Calculated properties

| Formula | Space group | Case | Theory | Remark | Result | observed |
|---|---|---|---|---|---|---|
| Zn5NiV4O16 | C2/m | - | DFT (PBEsol) | - | formation energy per atom -1.91 eV/atom | - |
| ZrCu2In | Pmmm | - | DFT (PBEsol) | - | Hill-averaged Poisson ratio 0.361; longitudinal acoustic velocity (polycrystalline average) 4.389 km s⁻¹; polycrystalline shear wave velocity 2.044 km s⁻¹; Debye temperature from elastic constants 269.7 K | - |
| ordered CsAcSe1.5S0.5 | Pm | - | DFT (PBEsol) | doubtful | harmonic average of the effective mass of holes over crystal directions 0.623 m_e | - |
| BaSr2Ca2Mg | I-4m2 | - | HSE03 | - | average volume per atom 47.6 Å3/atom | - |
| zinc-blende ZnSe | - | - | HLE16 | - | orientationally averaged electronic relative permittivity εr,∞ 5.123; polarization-averaged long-wavelength refractive index 2.264; double refraction (ne − no) 0.000 | electronic permittivity = 5.9 (cubic), refractive index = 2.42 (mid-infrared) |
| LaAuSn | P63mc | under biaxial strain of -1% in the (0001) plane | DFT (PBEsol) | - | strain energy 2.518 meV/atom; average in-plane stress (tensile positive) -1.602 GPa | - |
| RbTlIn2Cl4 | P2/m | +1.2% biaxial strain in the (010) plane | DFT (PBEsol) | - | theoretical minimum direct energy gap 1.922 eV | - |
| KHI2 | I4/mcm | - | PBEsol+D3(BJ) | - | average electron effective mass 0.81 m_e | - |
| ordered Si0.25Ge0.75O2 | P1 | - | DFT (PBEsol) | - | formation energy per atom -1.94 eV/atom | - |
| InGa2Al3As6 | P3m1 | under biaxial strain of +4.5% in the (0001) plane | PET-OMAD-S+D3(BJ) (machine-learned potential) | - | average volume per atom 24.6 Å3/atom | - |
| SrCd2Sn2 | I4/mmm | - | hybrid DFT (HSE06) | - | mean density of states in a window of roughly ±0.2 eV centred on EF 0.356 states/eV per atom | - |
| rock-salt MgSe | Fm-3m | - | PBE0 | - | theoretical bandgap energy 3.32 eV | MgSe (zinc blende, F-43m): band gap = 4.05 eV (300 K) |